Computed values

Ti3AgS6 (R-3), (11-20) surface, 11.7 Å film; BEEF-vdW; theoretical VBM–CBM gap: 0.00 eV
NaO (P63/mmc); GW (G0W0@r2SCAN); theoretical VBM–CBM gap: 5.16 eV
monoclinic Ag3ScAl2O6 (C2/m, no. 12); HISS; theoretical VBM–CBM gap: 3.66 eV
orthorhombic Ge2N2S (Cmc21, no. 36); DFT-HSE06; theoretical VBM–CBM gap: 3.84 eV
tetragonal Mg6CuZn(100) surface (I4/mmm, no. 139), 6.6 Å thick film; DFT-HSE06; theoretical VBM–CBM gap: 0.00 eV
tetragonal HfTi3C2N2(110) surface (P4mm, no. 99), 4.4 Å thick film; HISS; theoretical VBM–CBM gap: 0.00 eV
monoclinic Au2GeO3 (Cc, no. 9); GW (G0W0@PBEsol); theoretical VBM–CBM gap: 1.53 eV
Hf2Zr2N3 (C2/m); rev-vdW-DF2; theoretical VBM–CBM gap: 0.00 eV
tetragonal ReGaSi (P4/nmm, no. 129); DFT-r2SCAN; theoretical VBM–CBM gap: 0.33 eV
TaNb2Mo3 (Pmma), (001) surface, 9.6 Å film; DFT-HSE06; theoretical VBM–CBM gap: 0.00 eV
Au3Ag2In (P-6m2), (11-20) surface, 5.9 Å film; DFT-HSE06; theoretical VBM–CBM gap: 0.00 eV
tetragonal MnPb2 (I4/mcm, no. 140); DFT-r2SCAN (remark: not the ground state); theoretical VBM–CBM gap: 0.00 eV
cubic CoAsTe (P213, no. 198); DFT-r2SCAN; theoretical VBM–CBM gap: 0.58 eV
monoclinic Zr5NbC5(100) surface (C2/m, no. 12), 9.8 Å thick film; DFT-HSE06; theoretical VBM–CBM gap: 0.00 eV
Ti2PS2 (R-3m), sheet, 1 layer; HSE06+D3(BJ); theoretical VBM–CBM gap: 0.00 eV
monoclinic Pd2AsSe(001) surface (P21/c, no. 14), 14.2 Å thick film; DFT-PBEsol; theoretical VBM–CBM gap: 0.00 eV